- SrCoO2 in P3121: rigid-ion Morse (force field) C44 22.60 GPa, frequency of the highest optical mode at Γ in the computed cell 643.4 cm^-1, isotropic Poisson ratio (VRH) 0.367, longitudinal wave speed c$_L$ in a polycrystal 4.791 km/s, isotropic aggregate V$_S$ 2.197 km/s, Debye temperature (elastic) 294.8 K